DFT results

HSE06 predicts that intermetallic Mg₈Ag₆AlGa [No. 139] has an average volume per atom of 18.6 A^3/atom.

r²SCAN predicts that intermetallic Ti₇Pb₄ [No. 166] has an average volume per atom of 19.8 A^3/atom.

AM05 predicts that intermetallic ZrTa₂Fe₃ [No. 123] (+1.2% (001) biaxial strain) has an average volume per atom of 14.4 A^3/atom.

PET-OMat-S (machine-learned potential) predicts that ordered In₀.₅Ga₀.₅As [No. 227] has an average volume per atom of 21.6 A^3/atom.